Simulation summary

When Sn2PbBaO6 [#38] ((001) in-plane biaxial strain of +1%) is calculated with PBEsol, the volume is 14.0 Å³/atom.
We ran r²SCAN+rVV10 on Sn2NbZr2Se10 [#156] and found that its E_f is -0.97 eV/atom.
When WTa3B4 [#6] is calculated with RPA@r²SCAN, the energy relative to the ordered Cm structure is -4.349 meV atom⁻¹.
When Sc4GaC2Pb [#187] is calculated with PBEsol, the volume is 17.5 Å³/atom.
We ran PBEsol on PuAl3 [Pm-3m] and found that its lattice constant a is 4.207 Å, its mass per unit volume is 7.246 g/cm3 and its mean nearest-neighbor separation is 2.975 Å. When it is measured, a = 4.262 Å (Cu3Au type) and the density is 6.862 g/cm³ (cubic, form stable above 1483 K, X-ray density).
When MgCdZn2S4 [R3m] (+1.5% biaxial strain in the (0001) plane, other dimensions held) is calculated with LAK, the computed lowest direct band-gap energy E_dir is 2.503 eV.
When TlCs2Br3 [#71] is calculated with r2SCAN (remark: doubtful), the conduction-band effective mass is 0.70 m0.
When Zn5MnPt6 [Immm] is calculated with PBEsol (remark: not the ground state), the lowest ω_opt(Γ) (< 0 if imaginary) is 75.78 cm⁻¹.
When Cd2In3MnS8 [R-3m] is calculated with MS2, the DOS near EF (about ±0.4 eV) is 0.144 states/eV per atom, the spin polarization near EF is 99.92 % and the largest atomic spin magnetic moment is 3.769 μB.
When AgHfF6 [#148] is calculated with SevenNet-0 (machine-learned potential), the E_f is -2.75 eV/atom.
We ran PBEsol on Al3Y9SO2 [#164] (-0.75% strain applied along the [0001] axis) and found that its DOS near EF (about ±0.4 eV) is 0.586 states/eV per atom, its total energy per atom referenced to zero strain is 0.408 meV atom⁻¹ and its applied uniaxial stress (σ > 0 for tension) is -0.787 GPa.
We ran GFN1-xTB (tight binding) on SiSn [P3m1] and found that its volume is 27.5 Å³/atom.
When Ni2Au7 [#162] (-1% strain applied along the [1-100] axis) is calculated with HSEsol+SOC, the DOS near EF (about ±0.2 eV) is 0.388 states/eV per atom.
We ran PBEsol on In3Cu4Co [#156] and found that its total magnetic moment per atom is 0.22 μB per atom.
We ran r2SCAN on LiPt [#59] (in the PtPd lattice) and found that its DOS near EF (about ±0.2 eV) is 0.588 states/eV per atom and its mean Fermi speed is 4.178 10⁵ m/s.
When AlFeMn2 [#225] is calculated with PET-OMat-S (machine-learned potential) (remark: not the ground state), the lowest ω_opt(Γ) (< 0 if imaginary) is 224.2 cm⁻¹.